Task: estimate the DFT (r2SCAN) result for BeCdP4Sn2 [I-4].
Answer: elastic tensor component C11 107 GPa, elastic tensor component C12 52.7 GPa, elastic tensor component C13 53.0 GPa, elastic tensor component C33 113 GPa, elastic tensor component C44 53.0 GPa and elastic tensor component C66 52.9 GPa

Q: What does DFT (r2SCAN) give for CrLaSi [Pnma]?
A: The elastic tensor component C44 is 60.7 GPa, the elastic tensor component C55 is 45.2 GPa and the elastic tensor component C66 is 54.0 GPa.

Q: What does r2SCAN+U give for Co3Mn3O16Ti2 [Cm]?
A: The elastic tensor component C44 is 68.6 GPa, the elastic tensor component C55 is 68.7 GPa, the elastic tensor component C66 is 98.2 GPa, the elastic tensor component C15 is -1.0 GPa, the elastic tensor component C25 is -1.6 GPa and the elastic tensor component C35 is 1.1 GPa.

Q: What does DFT (r2SCAN) give for CuGaSe3Zn [Cm]?
A: The elastic tensor component C44 is 37.3 GPa, the elastic tensor component C55 is 32.3 GPa, the elastic tensor component C66 is 23.3 GPa, the elastic tensor component C15 is -3.0 GPa, the elastic tensor component C25 is -9.0 GPa and the elastic tensor component C35 is 13.6 GPa.